Calculated properties

With DFT-r2SCAN, we obtain for Co4Mn3Cr in I4/mmm, #139 a saturation magnetization of 1.58 T and a spin polarization at E_F of -41 %.

Calculations on RhFeTi6 in I4/mmm, #139 with DFT-r2SCAN yield a saturation magnetization of 0.058 T and a spin polarization at E_F of -1 %.

Calculations on AgNi4La in P-6m2, #187 with DFT-r2SCAN yield a saturation magnetization of 0.14 T and a spin polarization at E_F of -57 %.

Calculations on Mn2Fe3WP6O24 in R3, #146 with r2SCAN+U yield a saturation magnetization of 0.10 T.